Calculated properties

- amorphous InGaZnO4, Zn atom (neighbours O at 1.89, 1.94, 1.95 and 1.99 Å; nearest metal Zn at 2.90 Å; 2.52 Å from the defect) at interstitial H (charge +1; as a hydroxyl; nearest metals In at 2.4 Å, Zn at 2.5 Å, Zn at 2.6 Å, In at 2.6 Å and Ga at 2.7 Å): LAK on r²SCAN geometries (remark: such values missed their lab check; a learned potential made the glass; the sign means little, as η is near 1) quadrupole coupling C_Q of ⁶⁷Zn -17.0 MHz, field-gradient asymmetry η 0.90